First-principles data

Within r2SCAN+rVV10, Cmcm TaB(010) on a R-3m B6As(10-11) substrate (remark: this method failed a lab check: work of separation) is found to have a work of separation of 3.93 J/m². R-3m Ba2PCl(10-14) on a F-43m InP(110) substrate was studied in r2SCAN+rVV10, where its work of separation equals 0.751 J/m², its shortest distance across equals 2.46 Å and its interface dipole equals -1.73 eV. Within r2SCAN+rVV10, P2/c NiWO4(120) on a C2/c Nb2O5(100) substrate is found to have a work of separation of 1.10 J/m², a shortest distance across of 1.99 Å and an interface dipole of 0.583 eV. Within r2SCAN+rVV10, Fm-3m LiCl(100) on I-43m Li3NbO4(100) is found to have a work of separation of 0.386 J/m², a shortest distance across of 2.02 Å and an interface dipole of 0.471 eV. Within r2SCAN+rVV10, P6222 TaGe2(10-11) on a Pm-3m ZrRu(110) substrate is found to have a work of separation of 3.43 J/m², a shortest distance across of 2.47 Å and a contact potential of 0.309 eV. Within r2SCAN+rVV10, P2/c InTaO4(010) on an I-42d CuBS2(101) substrate is found to have a work of separation of 0.976 J/m², a shortest distance across of 1.95 Å and an interface dipole of -0.264 eV. Within r2SCAN+rVV10, Pm-3m TbHg(110) on a Fm-3m Cu(100) substrate, coincidence cell 3 is found to have a work of separation of 2.62 J/m², a shortest distance across of 2.68 Å and a contact potential of -0.918 eV. P-3m1 SrMg2N2(0001) on a R-3m RbHoSe2(11-20) substrate, coincidence cell 2 was studied in r2SCAN+rVV10, where its work of separation equals 0.804 J/m², its shortest distance across equals 2.21 Å and its interface dipole equals -0.680 eV. P42/mnm TaO2(100) on Cm ScAl3N4(010) [wurtzite (11-20)] was studied in r2SCAN+rVV10 (remark: this method failed a lab check: work of separation), where its work of separation equals 2.64 J/m². Fm-3m LiBr(100) on a F-43m GaAs(110) substrate was studied in r2SCAN+rVV10, where its work of separation equals 0.329 J/m², its shortest distance across equals 2.67 Å and its interface dipole equals -0.737 eV. Within r2SCAN+rVV10, Fm-3m Al(111) on a P63/mmc Li3P(0001) substrate (remark: this method failed a lab check: work of separation) is found to have a work of separation of 0.717 J/m². Within r2SCAN+rVV10, P-3m1 TiTe2(0001) on a P63mc GaN(0001)A substrate (remark: this method failed a lab check: work of separation) is found to have a work of separation of 0.844 J/m². P63/mmc Co(0001) on a R-3m B(10-11) substrate was studied in r2SCAN+rVV10 (remark: this method failed a lab check: work of separation), where its work of separation equals 4.43 J/m². Within r2SCAN+rVV10, I4/mmm Gd2BiO2(101) on a P63mc AlN(11-20) substrate (remark: this method failed a lab check: work of separation) is found to have a work of separation of 1.80 J/m². Pbam Ru5Si3(010) on Fm-3m SrO(100) was studied in r2SCAN+rVV10 (remark: this method failed a lab check: work of separation), where its work of separation equals 1.14 J/m². Within r2SCAN+rVV10, Fm-3m MgO(100) on Fm-3m LaP(100) is found to have a work of separation of 0.588 J/m², a shortest distance across of 2.83 Å and an interface dipole of -0.684 eV.